Computed values

At the PBEsol+DMFT level, Zr2Rh2Au (space group P4/mbm) shows a largest lasting moment of a d shell in the paramagnet of 0.050 μB, a largest instantaneous moment of a d shell of 1.204 μB and a mass enhancement of the quasiparticles of 1.028.